Computed values

| crystal | symmetry | method | remark | energy of mixing from InGaSb2 and InGaAs2 in the P4/nmm structure [meV/atom] |
|---|---|---|---|---|
| GaInSbAs | P4/nmm | HISS | doubtful: the cell and its end members may not have kept one structure | 13.96 |